Computed values

H/Si0.5Ge0.5(100)-(2×1) (1 H per dimer atom) + HCl (3.3 nm⁻²), recoil ejection of GeH2 from the surface, individual trajectory after a 5.147 eV surface-normal kick toward the vacuum on GeH2 as a whole, linked to the slab by 2 Ge–Ge bonds, its Ge located 3.37 Å below the uppermost atom, 1.22 nm² cell at 0 K; r2SCAN molecular dynamics; GeH2 kinetic energy perpendicular to the surface at 16.19 fs 4.16 eV; GeH2 kinetic energy perpendicular to the surface at 31.59 fs 2.70 eV; GeH2 kinetic energy perpendicular to the surface at 53.43 fs 1.24 eV; GeH2 kinetic energy perpendicular to the surface at 92.95 fs 0.34 eV; GeH2 kinetic energy perpendicular to the surface at 147.29 fs 0.39 eV; GeH2 kinetic energy perpendicular to the surface at 197.07 fs 0.35 eV